DFT results

Ag6ZnSn2 (Immm), neutral Ag vacancy (10-fold site), 27-atom cell by hybrid DFT (HSE06) -> density of states within about 0.4 eV of the Fermi level 0.312 states/eV per atom
Ru2Ni3CuAl6 (P4mm) by TM -> density of states within about 0.4 eV of the Fermi level 0.424 states/eV per atom
MgRh3B (C2), point defect Zn_Mg, 1 in 6 by DFT-PBEsol -> density of states within about 0.4 eV of the Fermi level 0.641 states/eV per atom
titanium monofluoride (TiF), point defect Cl_F in a sheet, 1 in 18 by DFT (r2SCAN) -> density of states within about 0.4 eV of the Fermi level 0.415 states/eV per atom